DFT results

crystal, space group, functional, remark, theoretical energy gap [eV]
CaAg2Ge, Cm, HSE, -, 0.00
ZrTi6Bi6, P6/mmm, r²SCAN, -, 0.00
OsTc₂O₈, P3̄m1, HSE, -, 0.57
La₃NpP₂N₈, P3̄m1, HSE, -, 1.75
YInCl₄, C2/c, HSE, -, 4.12
RbTi2Cl6, C2/m, r2SCAN+U+rVV10, -, 0.57
CsFe(CN)₃, Fm3̄m, HSE, -, 5.10
MnAl₂Te₄, P4̄2m, HSE, -, 1.87
FeRh4Al3, P4/mmm, r²SCAN, -, 0.00
CaMoF6, R-3, GW (G0W0 from r2SCAN), -, 4.01
SrAgCdF6, C2, HSE, -, 2.90
Cs3Ag2Br2Cl3, I4/mmm, HSE, -, 3.11
TlAg₂PdF₈, Cmmm, HSE, -, 1.61
InSnVCl₆, P312, HSE, -, 1.66
Lu₂Ti₂O₅Se₂, I4/mmm, HSE, -, 1.22
sodium ditungstate, Cmc2₁, HSE, -, 3.59
Ni₄Ge₃Si, P2₁/m, HSE, -, 0.00
Rb₂Ti(BO₃)₂, R3̄m, HSE, -, 3.59
CrUSe₄, P2/m, HSE, -, 1.32
RbCeCoSe₃, Cmcm, r2SCAN+rVV10, -, 0.00
AgBiSeF2, Cmcm, HSE, -, 2.65
HfTiMn, Amm2, r²SCAN, -, 0.00
PbAuAsO4, P2/c, HSE, -, 2.28
hexagonal antiperovskite Ba₃SbN, P6₃/mmc, r2SCAN+rVV10, -, 1.05
MgCoP₄O₁₂, C2/c, HSE, -, 4.97
MgZr₃O, Cmcm, r²SCAN, -, 0.00
Li₂NiH₅, Cmcm, HSE, -, 1.30
Hf3TiSb2P2, P3m1, r²SCAN, -, 0.00
Na₂Li₂TiSe₄, I4̄2m, HSE, -, 3.19
SrMnF₆, R3̄m, GW (G0W0 from r2SCAN), -, 6.47
KFeAsF₆, C2, HSE, -, 4.12
Cs₃SmP₂S₈, P2₁/c, HSE, 4f levels left out, 3.22